Simulation summary

formula; space group; system; functional; remark; E_surf [J/m2]
hexagonal Pt2B; P63/mmc, no. 194; (10-11) surface plane, 4.9 Å film; DFT (PBEsol); -; 1.4
monoclinic Ti2Te3; C2/m, no. 12; (010) surface plane, 5.6 Å film; PET-MAD-S 1.6 (machine-learned potential); -; 0.7
La8Al2Ge; C2/m; (001) surface, 13.4 Å film; DFT-LDA; doubtful: it includes the strain energy of another functional's geometry; 1.0
rhombohedral FrRuF6; R-3m, no. 166; (11-20) surface plane, 4.1 Å film; r2SCAN meta-GGA; -; 0.1
tetragonal Co4Pt3; I4/mmm, no. 139; (100) surface plane, 5.3 Å film; DFT (PBEsol); doubtful: the cells may differ in a second way, such as a distortion that only some of them made, so their differences needn't come from the stated change; 2.2
rhombohedral Fe4Co3; R-3m, no. 166; (0001) surface plane, 11.3 Å film; BEEF-vdW; doubtful: it includes the strain energy of another functional's geometry; 2.4
hexagonal V4ZnAlC2; P-6m2, no. 187; (11-20) surface plane, 7.2 Å film; BEEF-vdW; doubtful: it includes the strain energy of another functional's geometry; 2.8
TaNb2W8; C2/m; (001) surface, 13.7 Å film; HSEsol; doubtful: it includes the strain energy of another functional's geometry; 4.1
ErTlSe2; R-3m; (11-20) surface, 4.1 Å film; r2SCAN meta-GGA; -; 0.5
tetragonal Tl2HgGeTe4; I-42m, no. 121; (100) surface plane, 12.5 Å film; HSE06 hybrid DFT; -; 0.1
hexagonal Ca3NiIn3Ge2; P-62m, no. 189; (10-10) surface plane, 18.9 Å film; PET-OMat-S (machine-learned potential); -; 0.8
LuCuAs2; P4/nmm; (100) surface, 9.5 Å film; r2SCAN+SOC; doubtful: it includes the strain energy of another functional's geometry; 1.2